Computed values

1. KOH·4H₂O (No. 1), no spin: r2SCAN+rVV10 density 1.74 g/cm³, cohesive energy 3.57 eV/atom
2. Pt2 Se3 Tl1 (No. 164): HSE06+D3 calculated band gap 0.00 eV